First-principles data

Task: estimate the DFT-r2SCAN result for Ga4PN2As (Pmm2) (remark: doubtful: it includes the strain energy of another functional's geometry).
Answer: mixing enthalpy with respect to Pmm2 Ga4P3As and Pmm2 Ga4N3As 139.7 meV atom⁻¹